Formula; Space group; System; Functional; Remark; Result
HfSeTe; P3m1; two-dimensional crystal, 3 layers; PBE+D3(BJ); -; density of states at the Fermi level 0.242 states/eV per atom
MgTiAgTl(110) slab; F-43m; 12.0 Å film; RPBE; -; density of states at the Fermi level 0.802 states/eV per atom
indium; -; slab cut parallel to the (111) plane, about 9 Å thick; GGA-PBE; doubtful; density of states at the Fermi level 0.298 states/eV per atom
NbSnSeS3; Pm; sheet, 2 layers; rVV10; -; density of states at the Fermi level 0.477 states/eV per atom
ordered Zr0.5Ti0.5Se2; P2/m; -; r²SCAN; -; density of states at the Fermi level 0.101 states/eV per atom
CoNiB2(100) slab; Pmn21; 7.4 Å film; GGA-PBEsol; -; density of states at the Fermi level 0.693 states/eV per atom
1T-TiSSe; -; two-dimensional crystal, 1 layer; rVV10; -; density of states at the Fermi level 0.267 states/eV per atom
Ta5Nb; P2/m; -; WC; -; density of states at the Fermi level 1.269 states/eV per atom
hexagonal silver(I) oxide(11-20) slab; P-3m1; 12.8 Å film; GGA-PBE; -; density of states at the Fermi level 0.764 states/eV per atom
orthorhombic PtSi; Pnma; (010) surface, 9.0 Å film; optB88-vdW; doubtful; density of states at the Fermi level 0.339 states/eV per atom
PtNiGeSi; -; slab cut parallel to the (010) plane, about 12 Å thick, with Ir for the outermost Pt; GGA-PBE; doubtful; density of states at the Fermi level 0.342 states/eV per atom
WCu; Cmme; (001) surface, 8.0 Å film; GGA-PBEsol; doubtful; density of states at the Fermi level 0.749 states/eV per atom
BaSi; Cmcm; (001) surface, 22.5 Å film; GGA-PBE; -; density of states at the Fermi level 0.291 states/eV per atom
NbW2Mo2(010) slab; Fmmm; 4.5 Å film; GGA-PBEsol; -; density of states at the Fermi level 0.798 states/eV per atom
MnCo2; P-3m1; -; MS2; -; "density of states at the Fermi level 1.366 states/eV per atom; mean Fermi velocity 3.288 10⁵ m/s"
Ti2NiSn; Ama2; (100) surface, 4.6 Å film; GGA-PBEsol; -; density of states at the Fermi level 1.460 states/eV per atom